Calculated properties

Formula & Space group & System & Theory & Remark & Highest phonon wavenumber at q = 0 (without LO–TO splitting) [cm^-1] \\
\hline
rhombohedral TaNbCo$_3$Cu & R3m, No. 160 & ε$_{biax}$ = +3% in the (0001) plane & PET-OMat-S (machine-learned potential) & without LO-TO splitting & 370 \\
cubic PtPb$_2$ & Fm-3m, No. 225 & - & r²SCAN & without LO-TO splitting & 100 \\
trigonal ZrTi$_4$VN$_6$ & P3m1, No. 156 & - & PET-OMAD-S (machine-learned potential) & without LO-TO splitting & 611 \\
rhombohedral Sb$_2$Se$_2$Te & R3m, No. 160 & -2% axial strain in the [0001] direction & rVV10 & without LO-TO splitting & 176 \\
orthorhombic Cd$_2$HgSnS$_4$ & Pmm2, No. 25 & - & PET-OMat-S (machine-learned potential) & without LO-TO splitting & 258 \\
tetragonal Co$_2$B & I4/mcm, No. 140 & - & r²SCAN & without LO-TO splitting & 529 \\
pyrochlore Lu$_2$Ge$_2$O$_7$ & - & - & GGA-PBEsol & without LO-TO splitting & 755 \\
rhombohedral Cd$_2$Hg$_3$Te$_5$ & R3m, No. 160 & - & GGA-PBEsol & without LO-TO splitting & 152 \\
rhombohedral Co$_2$NiCu$_3$Sn$_6$ & R-3, No. 148 & external pressure of 16 GPa & PET-OMAD-S (machine-learned potential) & without LO-TO splitting & 320 \\
tetragonal B$_2$CSe & I-42d, No. 122 & in the B$_2$CS lattice & GGA-PBEsol & without LO-TO splitting & 1128 \\
tetragonal LaRu$_2$Si$_2$N & I4/mmm, No. 139 & -3% axial strain in the [110] direction & GGA-PBEsol & without LO-TO splitting & 973 \\
rhombohedral NbCr$_2$C$_2$ & R-3m, No. 166 & - & HSE & without LO-TO splitting & 624 \\